First-principles data

Q: What does r²SCAN give for SrCu3Ge4O12 (space group No. 204) (using the SrCu3Sn4O12 cell parameters)?
A: The largest spin moment on one atom is 0.645 μB.

Q: What does rev-vdW-DF2 give for ZrNbSe4 (space group No. 10) (-1.5% strain applied along the [001] axis)?
A: The volume is 22.9 Å³/atom.

Q: What does SevenNet-l3i5 (machine-learned potential) give for TiSiP (space group No. 129)?
A: The bulk modulus is 153 GPa.

Task: estimate the MACE-MPA-0 (machine-learned potential) result for CoPd2NiSi4 (space group No. 6) (remark: without LO-TO splitting).
Answer: highest zone-center phonon frequency 379 cm-1

Q: What does revM06 give for ordered Ba0.5Sr0.5Tl2Te2 (space group No. 10)?
A: The calculated band gap is 2.85 eV.

Task: estimate the HSE result for Rb2MnBr4 (space group No. 69) (-2% strain applied along the [001] axis).
Answer: calculated band gap 4.47 eV

Task: estimate the r²SCAN result for tetragonal perovskite KNbO3 (under +3.6% shear between [110] and [001]) (remark: doubtful: the cells may differ in a second way, such as a distortion that only some of them made, so their differences needn't come from the stated change).
Answer: mean electron effective mass 0.55 m_e

Task: estimate the WC result for MnPd3Ni4 (space group I4/mmm).
Answer: net magnetic moment 0.85 μB/atom